With GGA-PBEsol, we obtain for intermetallic HfFe2Ni3 (Imm2) a volume of 12 Å³ per atom.

With HSE, we obtain for SnHf2SiO8 (Imm2) (remark: doubtful: it includes the strain energy of another functional's geometry) an energy of mixing from Sn3SiO8 and Hf3SiO8 in the Immm structure of 18.72 meV/atom.